{"formula": "Pd5AuInBi", "sg": "No. 71", "xc": "PET-OMAD-S (machine-learned potential)", "alloy formation enthalpy from the I4/mmm parent compounds Pd5AuIn2 and Pd5AuBi2 [meV per atom]": -11.48}